## ordered Mg0.4Zn0.6S0.4Se0.6 (space group R3m)
r²SCAN+rVV10 results
electron band mass: 0.18 mₑ

## Cs2Sr2BiAs (space group P4mm)
GGA-PBEsol results
electron band mass: 0.18 mₑ

## CsBaCO3F (space group P-6m2)
LDA results
electron band mass: 0.53 mₑ

## ZrSi3C4 (space group Amm2)
GGA-PBEsol results
electron band mass: 0.46 mₑ

## ordered CaZr0.5Ti0.5N2 (space group P4mm)
GGA-PBEsol results
remark: doubtful
electron band mass: 0.29 mₑ

## Mg2GeO4 (space group Imma)
MGGAC results
electron band mass: 0.34 mₑ

## YClBr2 (space group C2/m)
TASK results
remark: doubtful
electron band mass: 1.95 mₑ

## CsRbCdMg2O4 (space group Cm)
GGA-PBEsol results
electron band mass: 0.34 mₑ

## Y2Ga2AlBAs6 (space group C2)
LDA results
electron band mass: 0.25 mₑ

## Sr2OPo (space group P4/nmm)
GGA-PBEsol results
electron band mass: 0.31 mₑ

## Au2SiS3 (space group Cmc2_1)
r²SCAN+D3(BJ)-ATM results
electron band mass: 0.44 mₑ

## ordered Hf0.25Zr0.75S2 (space group Pm)
HSE06+D3(BJ) results
remark: doubtful
electron band mass: 0.50 mₑ

## ordered Sn0.5Ge0.5S0.5Te0.25Se0.25 (space group Pm)
rVV10 results
remark: doubtful
electron band mass: 0.33 mₑ

## Ba4SeSH4 (space group Cmmm)
MS2 results
electron band mass: 0.52 mₑ

## ordered IrPTe0.25S0.75 (space group R3)
LDA results
electron band mass: 0.54 mₑ

## ordered Sr0.5Ba0.5TiN2 (space group P4mm)
r²SCAN results
remark: doubtful
electron band mass: 0.31 mₑ

## MgSn2S3 (space group I4/mmm)
GGA-PBEsol results
remark: doubtful: the gap is so narrow that the bands may be inverted
electron band mass: 0.11 mₑ

## BaSI (space group Immm)
PBEsol+D3 results
electron band mass: 0.79 mₑ

## ZnInF5 (space group C2/c)
r²SCAN results
electron band mass: 0.45 mₑ

## ScGaO3 (space group R-3c)
HSE06 results
electron band mass: 1.36 mₑ

## CaZnO2 (space group Cmcm)
r²SCAN results
electron band mass: 0.37 mₑ

## ordered In0.375Ga0.625N (space group P3m1)
r²SCAN+D3(BJ) results
electron band mass: 0.11 mₑ

## MgSbS2Cl (space group C2/m)
mBEEF results
remark: doubtful
electron band mass: 0.48 mₑ

## Sn3S4Se2 (space group P3m1)
r²SCAN+D3(BJ) results
electron band mass: 0.40 mₑ

## SrAl2C2 (space group P-3m1)
LDA results
electron band mass: 0.35 mₑ

## LiAuO2 (space group Cmcm)
vdW-DF2 results
electron band mass: 0.88 mₑ

## LiTlCl2 (space group Cmcm)
r²SCAN+rVV10+SOC results
electron band mass: 0.64 mₑ

## CaMg2Sb2 (space group P-3m1)
GGA-PBEsol results
electron band mass: 0.29 mₑ

## Ba3GeO5 (space group P-43m)
HSE06 results
electron band mass: 0.40 mₑ

## ordered Sc0.2In0.4Ga0.4N (space group Imm2)
BEEF-vdW results
electron band mass: 0.14 mₑ

## ZnInGaSnN4 (space group Pm)
mBJ results
electron band mass: 0.12 mₑ

## RhAlF6 (space group R-3)
HSE06 results
electron band mass: 2.73 mₑ